Calculated properties

At the r²SCAN level, C at the Σ11 (332)[11̄0] symmetric tilt grain boundary of fcc Cu (most stable interstitial site, one solute atom per 1.20 nm²) (remark: this method missed its lab check) shows an energy change on moving the solute from an interstitial site in bulk Cu to the segregation site of -0.93 eV.
According to r²SCAN, C at the coincidence interface of Cu(111) with N-terminated WC-type TaN(0001) (most stable interstitial site, one solute atom per 0.66 nm², matched at 4:3 surface cells, rotated by 30°, TaN strained by -0.6% and -0.6%) (remark: not checked against measurements; an idealized interface, with no sites tried inside the TaN) has an energy change on moving the solute from an interstitial site in bulk Cu to the segregation site of -0.05 eV.
According to r²SCAN, C at the coincidence interface of Cu(111) with Ti-terminated TiN(111) (most stable interstitial site, one solute atom per 0.66 nm², matched at 4:3 surface cells, rotated by 30°, TiN strained by -2.4% and -2.4%) (remark: not checked against measurements; an idealized interface, with no sites tried inside the TiN) has an energy change on moving the solute from an interstitial site in bulk Cu to the segregation site of -2.34 eV.
According to GGA-PBEsol, the Cu(111)/Si-terminated 3C-SiC(111) coincidence interface containing O (one solute atom per 0.72 nm², matched at 13:9 surface cells, rotated by 13.9°, SiC strained by -1.4% and -1.4%) (remark: not checked against measurements; an idealized interface, with no sites tried inside the SiC) has a ΔE_seg for the lowest-energy segregation site, bulk Cu interstitial reference (negative = attractive) of -2.43 eV.
According to r²SCAN, H dopant at the coincident-lattice interphase boundary between Cu(111) and body-centred cubic Ta(110) (most stable interstitial site, one solute atom per 0.78 nm², matched at 14:10 surface cells, rotated by 10.2°, Ta strained by 3.1% and -2.7%) (remark: not checked against measurements; an idealized interface, with no sites tried inside the Ta) has an energy change on moving the solute from an interstitial site in bulk Cu to the segregation site of -0.78 eV.
According to r²SCAN, C at the coincidence-site interface formed by Cu(111) and wurtzite-type AlN(0001̄) with N termination (one solute atom per 0.72 nm², matched at 13:9 surface cells, rotated by 13.9°, AlN strained by -2.2% and -2.2%) (remark: not checked against measurements; an idealized interface, with no sites tried inside the AlN) has a ΔE_seg for the lowest-energy segregation site, bulk Cu interstitial reference (negative = attractive) of -0.58 eV.